DFT results

compound, system, theory, total intrinsic atomic orbital charge on the outer waters [e]
[Ti(C6H6O7)(OH)(H2O)2](aq), "octahedral, doublet, ligand bound by 1 alcohol OH and 2 carboxyl O, protonated at carboxyl O and coordinated alcohol O; ligand, in any protonation state: citrate", ωB97M-V/SMD//B3LYP-D4 with 12 explicit outer waters, 0.06
aqueous [GeCl2(OH)]⁻, "trigonal pyramidal, singlet", ωB97M-V/SMD//B3LYP-D4 with 12 explicit outer waters, -0.15
[Rh(C6H5N3)(OH)(H2O)4]²⁺ complex in water, "octahedral, singlet, ligand bound by 1 ring N, protonated at ring N; ligand, in any protonation state: benzotriazole", ωB97M-V/SMD//B3LYP-D4 with 12 explicit outer waters, 0.49
[Ca(C6H6O7)(H2O)5](aq), "dodecahedral, singlet, ligand bound by 1 alcohol OH and 2 carboxyl O, protonated at carboxyl O and coordinated alcohol O; ligand, in any protonation state: citrate", ωB97M-V/SMD//B3LYP-D4 with 12 explicit outer waters, -0.07
[Fe(C6H9N3O2)(OH)(H2O)3]²⁺ complex in water, "octahedral, sextet, ligand bound by 1 carboxyl O and 1 ring N, protonated at amine N and ring N; ligand, in any protonation state: L-histidinate", ωB97M-V/SMD//B3LYP-D4 with 12 explicit outer waters, 0.35
[Hf(C5HF6O2)(OH)3(H2O)](aq), "octahedral, singlet, ligand bound by 2 carbonyl O; ligand, in any protonation state: hexafluoroacetylacetonate", ωB97M-V/SMD//B3LYP-D4 with 12 explicit outer waters, 0.10
aqueous [Cr(C2H8N2)(OH)(H2O)3]²⁺, "octahedral, quartet, ligand bound by 2 amine N; ligand, in any protonation state: ethylenediamine", ωB97M-V/SMD//B3LYP-D4 with 12 explicit outer waters, 0.35
aqueous [CeF2(H2O)6]²⁺, "square antiprismatic, singlet", ωB97M-V/SMD//B3LYP-D4 with 12 explicit outer waters, 0.66
[Sn(C6H6O7)(H2O)2](aq), "square pyramidal, singlet, ligand bound by 1 alcohol OH and 2 carboxyl O, protonated at carboxyl O and coordinated alcohol O; ligand, in any protonation state: citrate", ωB97M-V/SMD//B3LYP-D4 with 12 explicit outer waters, 0.00
aqueous [Fe(C3H2O4)3]³⁻, "octahedral, sextet, ligand bound by 6 carboxyl O; ligand, in any protonation state: malonate", ωB97M-V/SMD//B3LYP-D4 with 12 explicit outer waters, -0.75
[Fe(C4H2O4)(H2O)4]⁺(aq), "octahedral, sextet, ligand bound by 2 carboxyl O; ligand, in any protonation state: maleate", ωB97M-V/SMD//B3LYP-D4 with 12 explicit outer waters, 0.43
[La(C4H3O6)(H2O)6](aq), "tricapped trigonal prismatic, singlet, ligand bound by 1 alcohol O, 1 alcohol OH and 1 carboxyl O, protonated at coordinated alcohol O; ligand, in any protonation state: L-tartrate", ωB97M-V/SMD//B3LYP-D4 with 12 explicit outer waters, 0.00
[Rh(C3H4N2)(OH)(H2O)4]²⁺ complex in water, "octahedral, singlet, ligand bound by 1 ring N, protonated at ring N; ligand, in any protonation state: imidazole", ωB97M-V/SMD//B3LYP-D4 with 12 explicit outer waters, 0.43
aqueous [Fe(C4H4O6)(OH)(H2O)4]⁻, "octahedral, quintet, ligand bound by 1 carboxyl O, protonated at alcohol O ×2; ligand, in any protonation state: L-tartrate", ωB97M-V/SMD//B3LYP-D4 with 12 explicit outer waters, -0.28